* Cd2HfSnO6 [R3]: GW (G₀W₀@HSE06) calculated bandgap energy 4.02 eV
* Sn2Pb2STe2Se [Pm]: PET-MAD-S 1.6 (machine-learned potential) (remark: doubtful: it includes the strain energy of another functional's geometry) formation energy from the elements -0.44 eV per atom
* SrYO4 [Cm]: HSE06 (remark: doubtful: a missing or small moment may come from starting with too little spin, or none) calculated bandgap energy 0.00 eV
* InScO3 [R3c]: PBEsol GH 70.68 GPa, Young's modulus E in the Hill approximation 186.9 GPa, elastic tensor component C11 294.8 GPa, elastic tensor component C12 154.0 GPa, elastic tensor component C13 118.6 GPa